As6 Ba1 Sr1(100) (No. 8), 2 As termination above 2 As and Ba and, on the other side, 2 As termination above Sr | r2SCAN+rVV10 | mean surface energy 0.57 J/m² | mean tensile surface stress averaged over directions 0.6 N/m
yavapaiite-type BaSn(PO4)2(100), O termination above O | r2SCAN meta-GGA | filled surface states above valence top 1.32 eV | empty surface states below conduction bottom 0.92 eV | tensile surface stress averaged over directions 0.8 N/m
Ba2 Na2 O2 S4 U1 (No. 2), F_O defect | r2SCAN with HSE06 band edges | zero phonon line (electron capture at charge +1) 1.66 eV | relaxation energy (electron capture at charge +1) 0.58 eV | mean phonon energy (electron capture at charge +1) 46 meV | lower bound on the Huang Rhys factor (electron capture at charge +1) 12.7 | classical barrier to nonradiative capture (electron capture at charge +1) 0.50 eV | emission peak if radiative (electron capture at charge +1) 1.08 eV
Al1 Fe2 Ge1(001) (No. 123), 2 Fe termination above AlGe | r2SCAN meta-GGA | work function 4.0 eV
TiSnO4 (I41md), Sb on Sn's site | r2SCAN with HSE06 band edges | zero phonon line (hole capture at charge 0) 3.13 eV | relaxation energy (hole capture at charge 0) 0.80 eV | mean phonon energy (hole capture at charge 0) 77 meV | lower bound on the Huang Rhys factor (hole capture at charge 0) 10.4 | classical barrier to nonradiative capture (hole capture at charge 0) 1.69 eV | emission peak if radiative (hole capture at charge 0) 2.33 eV
Al6 F21 Na1 Rb2 (No. 5), F_i defect, in the growth that favours it most | r2SCAN with HSE06 band edges (remark: By its imaginary polar vibration the perfect crystal would distort at 0 K, and these numbers are for the undistorted form) | formation energy with Fermi level at valence band top (charge +1) 0.43 eV | formation energy with Fermi level at valence band top (charge 0) 1.77 eV | formation energy with Fermi level at valence band top (charge -1) 6.27 eV
Ag1 Au2 In3 Y3(10-10) (No. 189), YAgIn termination above In | r2SCAN meta-GGA | work function 3.9 eV
MgMo2O5 (Cmcm), (001) surface, ending in O over Mo, from the bulk band edges | HSE06 hybrid DFT | electron affinity 3.7 eV
Ba1 N8 Si6 (No. 44), self-trapped electron polaron | r2SCAN meta-GGA (remark: the carrier may be free) | trapping energy 0.38 eV | level below conduction band 1.16 eV | distortion energy 0.78 eV
Cd2 O3 Zn1 (No. 44), O_i defect, in the growth that favours it most | r2SCAN with HSE06 band edges | formation energy with Fermi level at valence band top (charge +1) 1.77 eV | formation energy with Fermi level at valence band top (charge 0) 2.39 eV | formation energy with Fermi level at valence band top (charge -1) 4.58 eV
Li2 O4 Si1 Zn1(021) (No. 14), 2 Li termination above 2 O | r2SCAN meta-GGA | outer atoms move out from slab middle (Li) -0.06 Å
ZnSiSb2 (I-42d), (101) surface, ending in half a plane of Sb over Zn, Sb and Si | r2SCAN+rVV10 | surface energy 0.7 J/m²
alpha-AgF2(001) (No. 61), F termination above Ag | r2SCAN meta-GGA | moment within spheres of topmost atoms (Ag) 0.46 μB
Al1 Bi1 Ni2 Ti2 (No. 122), O_Bi defect | r2SCAN with HSE06 band edges | unpaired electrons (charge +1) 0.00 | unpaired electrons (charge 0) 1 | unpaired electrons (charge -1) 0.00 | unpaired electrons (charge -2) 1
Ga4 Ge1 Sb2 Te1(001) (No. 121), a half layer of Ga termination above GeTe, from the bulk band edges | HSE06 hybrid DFT | ionization potential 4.7 eV
alpha-quartz SiO2 (P3221), Ge on Si's site next to S on O's site | HSE06 hybrid DFT (remark: Ge_Si–S_O(+3) may not be converged; the host may rearrange around Ge_Si–S_O(+3)) | transition level above valence band (+3/+1) 0.47 eV | transition level below conduction band (+3/+1) 7.32 eV
MgSn2O3 (Pnma), Mg on Sn's site, site 4c at 0.27 0.25 0.5, in the growth that favours it most | r2SCAN with HSE06 band edges (remark: further charges may be stable) | formation energy with Fermi level at valence band top (charge 0) 1.04 eV | formation energy with Fermi level at valence band top (charge -1) 2.40 eV | formation energy with Fermi level at valence band top (charge -2) 3.70 eV
Ba2 H6 Ru1(110) (No. 225), 2 H termination above Ba2RuH2, from the bulk band edges | r2SCAN meta-GGA | electron affinity 1.6 eV
CaSb10O10S6 (C2/c), Sn on Sb's site, site 8f at 0.23 0.41 0.13, in the growth that favours it most | r2SCAN with HSE06 band edges (remark: further charges may be stable; The perfect crystal gains by a distortion that a defect or a carrier set off in another calculation, so it is probably unstable at 0 K, and these numbers are for the undistorted form) | formation energy with Fermi level at valence band top (charge +1) 0.18 eV | formation energy with Fermi level at valence band top (charge -1) 1.85 eV
Ge1 S4 Si1(110) (No. 82), a half layer of Ge termination above S | r2SCAN meta-GGA | outer atoms move out from slab middle (Ge) -1.14 Å
SnGeS3 (P21/c), Sb on Sn's site, in the growth that favours it most | r2SCAN+rVV10 with HSE06 band edges (remark: further charges may be stable) | formation energy with Fermi level in mid gap 0.53 eV
m-HfO2, Lu_Hf-Cu_i | HSE06 hybrid DFT (remark: shallow levels aren't counted) | highest stable charge 2 e | lowest stable charge -2 e
CaGe2 (P63mc), (0001) surface, ending in Ca over Ge | r2SCAN meta-GGA | work function 3.6 eV
Ag1 Ga1 P2 Se6 (No. 163), As_Se defect | r2SCAN+rVV10 with HSE06 band edges | zero phonon line (hole capture at charge -1) 0.84 eV | relaxation energy (hole capture at charge -1) 0.22 eV | mean phonon energy (hole capture at charge -1) 23 meV | lower bound on the Huang Rhys factor (hole capture at charge -1) 9.6 | classical barrier to nonradiative capture (hole capture at charge -1) 0.42 eV | emission peak if radiative (hole capture at charge -1) 0.61 eV